Computed values

Formula	Symmetry	System	Functional	Remark	Result
monoclinic Y6ScGaN8	P2/m, no. 10	(001)-plane biaxial strain: -3%	r2SCAN meta-GGA	-	harmonic average of the effective mass of holes over crystal directions 0.416 m_e; strain energy per atom 32.60 meV per atom; mean in-plane stress σ∥ (positive = tensile) -13.10 GPa
sudburyite (PdSb)	P6_3/mmc, no. 194	-	DFT (PBEsol)	-	DOS within ~0.2 eV of EF 0.468 states/eV per atom; Fermi velocity averaged over the Fermi surface 7.624 10⁵ m/s; Hill-averaged Poisson ratio 0.371; isotropic aggregate VP 4.230 km/s; transverse elastic wave velocity in the polycrystal 1.916 km/s; elastic-constant Debye temperature TD 236.3 K
monoclinic Cr2AlInSe6	Cm, no. 8	ferromagnetic configuration	r2SCAN meta-GGA	-	maximum local spin moment 3.177 Bohr magnetons
hexagonal VPtGa	P6_3/mmc, no. 194	-	PET-OMat-S (machine-learned potential)	not the ground state	elastic constant C44 34.70 GPa; Hill-averaged Poisson ratio 0.358; isotropic aggregate VP 4.428 km/s; transverse elastic wave velocity in the polycrystal 2.082 km/s; elastic-constant Debye temperature TD 284.3 K
trigonal PtNiCu2Al6	P3m1, no. 156	-	PET-OMat-S (machine-learned potential)	-	bulk modulus K 119 GPa
triclinic C10H18Br2N4Se2Sn	P-1, no. 2	-	rVV10	-	V/N 11.5 Å^3/atom
tetragonal Mo3Si2	P4/mbm, no. 127	-	PET-OMat-S (machine-learned potential)	-	Hill-averaged shear modulus GH 69.05 GPa; Young's modulus E in the Hill approximation 187.1 GPa; elastic constant C11 279.1 GPa; elastic constant C12 199.5 GPa; elastic constant C13 171.7 GPa; elastic constant C33 292.4 GPa
rhombohedral LaPdCuZn	R3m, no. 160	-	r2SCAN meta-GGA	-	computed energy band gap 0.00 eV
rhombohedral Ag2NiAl4	R-3m, no. 166	-	LAK	-	ΔEf 0.01 eV per atom
trigonal TlSnSbBr6	P312, no. 149	(0001)-plane biaxial strain: -3.6%	r2SCAN+rVV10	-	computed energy band gap 2.19 eV
cubic Li4HF3	Pm-3m, no. 221	-1.5% [111] uniaxial strain	r2SCAN meta-GGA	doubtful: two programs disagree under PBEsol	electron effective mass 1.35 m_e
Zr3Co3Zn2Hg	Amm2	Pm order with 50% unlike pairs	r2SCAN meta-GGA	-	DOS within ~0.4 eV of EF 0.699 states/eV per atom; spin polarisation near the Fermi level -10.46 %; maximum local spin moment 1.607 Bohr magnetons; relative energy taking the Amm2 atomic ordering with 33% unlike-species pairs as zero -22.93 meV per atom